Computed values

1. PbSnSSe (space group R3m): BLYP (remark: doubtful: it includes the strain energy of another functional's geometry) ΔE_f -0.42 eV/atom
2. CuMg4As3 (space group P-6m2, no. 187): PET-OMAD-S (machine-learned potential) volume 21.1 Å³ per atom
3. In4GaAlP6 (space group Cm, no. 8), +3% [100] uniaxial strain: r2SCAN effective mass of electrons 0.12 m₀
4. Ru2NiCu2 (space group Immm): SevenNet-0 (machine-learned potential) (remark: doubtful: it relaxed to a cell whose proportions differ from the given one's by over 8%; without LO-TO splitting) highest phonon wavenumber at q = 0 (without LO–TO splitting) 269 cm^-1
5. Mo5Ni (space group P-6m2): PET-OMat-S (machine-learned potential) (remark: without LO-TO splitting) highest phonon wavenumber at q = 0 (without LO–TO splitting) 242 cm^-1
6. GaAl4N5 (space group R3m): PBEsol static dielectric constant κ 8.9
7. Mo2ReS3Se3, sheet, +0.75% biaxial strain in its plane: LDA+SOC (remark: doubtful) work function Φ 4.47 eV
8. Mg2CdCu3O6 (space group R32, no. 155): PBEsol volume 11.5 Å³ per atom
9. ordered PbGe2.5Si2.5 (space group P3m1, no. 156): LDA (remark: doubtful: it includes the strain energy of another functional's geometry) ΔE_f 0.19 eV/atom
10. Ta2AsP (space group P-6m2), +2% uniaxial strain along [11-20]: PBEsol mean transverse strain ε_trans -0.533 %
11. Sc3YN (space group Pm-3m, no. 221): PBEsol bulk modulus B 82 GPa
12. Ba2ZrRuO6 (space group P4/mmm, no. 123): vdW-DF-C09 volume 13.7 Å³ per atom
13. GaAl2PAs2 (space group I-4m2, no. 119): PBE+D3(BJ) lowest optical phonon frequency at Γ (imaginary shown as negative) 78.46 cm^-1
14. Ba2ZrSnO6 (space group P4/mmm, no. 123): rigid-ion Morse (force field) G_H 99.12 GPa, E_VRH 248.3 GPa, elastic stiffness coefficient c11 325.1 GPa, elastic stiffness coefficient c12 88.83 GPa, elastic stiffness coefficient c13 90.39 GPa, elastic stiffness coefficient c33 315.1 GPa
15. Ca2Hg3Ge (space group R-3m, no. 166), +2% [11-20] uniaxial strain: PBE volume 25.4 Å³ per atom
16. GdY3Ni4Sb4 (space group P-43m, no. 215): PBEsol maximum spin magnetic moment on a single atom 6.810 μB
17. Sr2HfTiO6 (space group P4/mmm, no. 123), +1% [110] uniaxial strain: PET-MAD-S 1.6 (machine-learned potential) strain energy per atom 1.195 meV atom⁻¹, uniaxial stress (+ tensile, − compressive) 2.938 GPa
18. TaTi2Al6 (space group C222), at 20 GPa: r2SCAN volume 14.5 Å³ per atom
19. Hf2ZrVSe8 (space group P-3m1, no. 164): r²SCAN+rVV10 (remark: doubtful: it includes the strain energy of another functional's geometry) ΔE_f -1.34 eV/atom
20. ordered Ga0.5Al0.5N (space group Cm, no. 8), Cm ordered phase, 56% dissimilar pairs: PET-OMAD-S+D3(BJ) (machine-learned potential) volume 10.7 Å³ per atom
21. MgCd2S3 (space group P6_3mc, no. 186), under an applied pressure of 3 GPa: SevenNet-l3i5 (machine-learned potential) volume 23.9 Å³ per atom
22. RbMg2AsSe (space group I-4m2, no. 119): PBE+D3(BJ) volume 31.6 Å³ per atom
23. TaSe2 (tantalum diselenide) (space group P6_3/mmc, no. 194), +0.75% (0001) biaxial strain: PBE+D3(BJ) (remark: without LO-TO splitting) highest phonon wavenumber at q = 0 (without LO–TO splitting) 260 cm^-1
24. MgCdSTe (space group P3m1, no. 156), +1% (0001) biaxial strain: PW91 computed E_gap 0.65 eV